Calculated properties

1. CaBiO4CF (Pcca, no. 54), electron carriers: HSE06 + spin-orbit coupling Seebeck coefficient (1e+18 cm⁻³ doping, 600 K) -564 uV/K, Seebeck coefficient (1e+19 cm⁻³ doping, 600 K) -366 uV/K, Seebeck coefficient (1e+20 cm⁻³ doping, 600 K) -178 uV/K, Seebeck coefficient (1e+21 cm⁻³ doping, 600 K) -49 uV/K
2. Sm2O2Se (P-3m1), holes: HSE06 Seebeck coefficient (1e+18 cm⁻³ doping, 600 K) 656 uV/K, Seebeck coefficient (1e+19 cm⁻³ doping, 600 K) 458 uV/K, Seebeck coefficient (1e+20 cm⁻³ doping, 600 K) 263 uV/K, Seebeck coefficient (1e+21 cm⁻³ doping, 600 K) 88 uV/K
3. 6H-ZnS (P63mc), electrons: r²SCAN + spin-orbit coupling Seebeck coefficient (1e+18 cm⁻³ doping, 600 K) -377 uV/K, Seebeck coefficient (1e+19 cm⁻³ doping, 600 K) -192 uV/K, Seebeck coefficient (1e+20 cm⁻³ doping, 600 K) -58 uV/K
4. ZrCu2TeSe2 (C2/m, no. 12), p-type conduction: r²SCAN + spin-orbit coupling (remark: The undoped crystal's own electrons and holes change the coefficient by 10 μV/K or more up to 10¹⁸ per cm³ at 300 K, up to 10¹⁹ at 600 K and up to 10²⁰ at 900 K, and the second set's often at heavier doping and lower temperature too. Those values hang on the gap, and on giving electrons and holes the same relaxation time. r2SCAN usually makes a gap too narrow. HSE06 gives these bands a gap of 0.57 eV) Seebeck coefficient (1e+18 cm⁻³ doping, 600 K) 127 uV/K, Seebeck coefficient (1e+19 cm⁻³ doping, 600 K) 207 uV/K, Seebeck coefficient (1e+20 cm⁻³ doping, 600 K) 112 uV/K
5. In2TeSe2 (I41md, no. 109), electron carriers: HSE06 + spin-orbit coupling Seebeck coefficient (1e+18 cm⁻³ doping, 600 K) -380 uV/K, Seebeck coefficient (1e+19 cm⁻³ doping, 600 K) -193 uV/K, Seebeck coefficient (1e+20 cm⁻³ doping, 600 K) -70 uV/K
6. Al2CaSrSi2N6 (P1, no. 1), electron carriers: r²SCAN + spin-orbit coupling Seebeck coefficient (1e+18 cm⁻³ doping, 600 K) -687 uV/K, Seebeck coefficient (1e+19 cm⁻³ doping, 600 K) -488 uV/K, Seebeck coefficient (1e+20 cm⁻³ doping, 600 K) -292 uV/K, Seebeck coefficient (1e+21 cm⁻³ doping, 600 K) -118 uV/K
7. InKP2S7 (C2, no. 5), p-type conduction: r²SCAN + spin-orbit coupling Seebeck coefficient (1e+18 cm⁻³ doping, 600 K) 715 uV/K, Seebeck coefficient (1e+19 cm⁻³ doping, 600 K) 516 uV/K, Seebeck coefficient (1e+20 cm⁻³ doping, 600 K) 318 uV/K, Seebeck coefficient (1e+21 cm⁻³ doping, 600 K) 125 uV/K
8. CuMgVO4 (copper magnesium vanadium oxide) (Cmcm, no. 63), p-type conduction: HSE06 + spin-orbit coupling Seebeck coefficient (1e+18 cm⁻³ doping, 600 K) 830 uV/K, Seebeck coefficient (1e+19 cm⁻³ doping, 600 K) 631 uV/K, Seebeck coefficient (1e+20 cm⁻³ doping, 600 K) 433 uV/K, Seebeck coefficient (1e+21 cm⁻³ doping, 600 K) 236 uV/K
9. HgBeSe2 (mercury beryllium selenide) (I-42d, no. 122), electron carriers: HSE06 + spin-orbit coupling Seebeck coefficient (1e+18 cm⁻³ doping, 600 K) -350 uV/K, Seebeck coefficient (1e+19 cm⁻³ doping, 600 K) -168 uV/K, Seebeck coefficient (1e+20 cm⁻³ doping, 600 K) -54 uV/K
10. costibite CoSbS, p-type conduction: HSE06 + spin-orbit coupling Seebeck coefficient (1e+18 cm⁻³ doping, 600 K) 514 uV/K, Seebeck coefficient (1e+19 cm⁻³ doping, 600 K) 361 uV/K, Seebeck coefficient (1e+20 cm⁻³ doping, 600 K) 179 uV/K, Seebeck coefficient (1e+21 cm⁻³ doping, 600 K) 51 uV/K
11. ordered SnSe0.25S0.75 (Pm, no. 6), p-type conduction: r²SCAN + spin-orbit coupling (remark: The undoped crystal's own electrons and holes change the coefficient by 10 μV/K or more up to 10¹⁸ per cm³ at 900 K, and the second set's often at heavier doping and lower temperature too. Those values hang on the gap, and on giving electrons and holes the same relaxation time. r2SCAN usually makes a gap too narrow. HSE06 gives these bands a gap of 0.99 eV) Seebeck coefficient (1e+18 cm⁻³ doping, 600 K) 552 uV/K, Seebeck coefficient (1e+19 cm⁻³ doping, 600 K) 354 uV/K, Seebeck coefficient (1e+20 cm⁻³ doping, 600 K) 158 uV/K, Seebeck coefficient (1e+21 cm⁻³ doping, 600 K) 69 uV/K
12. LiTcO4·3H2O (P63mc, no. 186), electron carriers: r²SCAN + spin-orbit coupling (remark: The electrons are so heavy that they may hop rather than move in bands, which the calculation assumes) Seebeck coefficient (1e+18 cm⁻³ doping, 600 K) -905 uV/K, Seebeck coefficient (1e+19 cm⁻³ doping, 600 K) -706 uV/K, Seebeck coefficient (1e+20 cm⁻³ doping, 600 K) -508 uV/K, Seebeck coefficient (1e+21 cm⁻³ doping, 600 K) -307 uV/K
13. CsN2H5 (Pnma, no. 62), electron carriers: HSE06 + spin-orbit coupling Seebeck coefficient (1e+18 cm⁻³ doping, 600 K) -471 uV/K, Seebeck coefficient (1e+19 cm⁻³ doping, 600 K) -276 uV/K, Seebeck coefficient (1e+20 cm⁻³ doping, 600 K) -109 uV/K
14. Sb2S3 (R-3m, no. 166), electron carriers: HSE06 + spin-orbit coupling Seebeck coefficient (1e+18 cm⁻³ doping, 600 K) -456 uV/K, Seebeck coefficient (1e+19 cm⁻³ doping, 600 K) -264 uV/K, Seebeck coefficient (1e+20 cm⁻³ doping, 600 K) -101 uV/K
15. Ag2SO4 (I-42m), holes: HSE06 + spin-orbit coupling Seebeck coefficient (1e+18 cm⁻³ doping, 600 K) 595 uV/K, Seebeck coefficient (1e+19 cm⁻³ doping, 600 K) 397 uV/K, Seebeck coefficient (1e+20 cm⁻³ doping, 600 K) 208 uV/K, Seebeck coefficient (1e+21 cm⁻³ doping, 600 K) 69 uV/K
16. MgIn2Se4 (R-3m), holes: HSE06 + spin-orbit coupling Seebeck coefficient (1e+18 cm⁻³ doping, 600 K) 664 uV/K, Seebeck coefficient (1e+19 cm⁻³ doping, 600 K) 466 uV/K, Seebeck coefficient (1e+20 cm⁻³ doping, 600 K) 280 uV/K, Seebeck coefficient (1e+21 cm⁻³ doping, 600 K) 135 uV/K